Computed values

HSE06 predicts that anti-Ruddlesden-Popper Sr4P2O (I4/mmm) has a calculated E_g of 1.92 eV.
Experiment gives Ga2O3 (C2/m) a band gap of 4.9 eV (monoclinic). HSE06 predicts that monoclinic gallium oxide has a calculated E_g of 4.18 eV.
an optimally tuned hybrid with spin-orbit coupling gives cubic antiperovskite Ca3SbN a calculated E_g of 1.00 eV.
G0W0 with spin-orbit coupling gives NbRuSb half-Heusler a calculated E_g of 0.58 eV.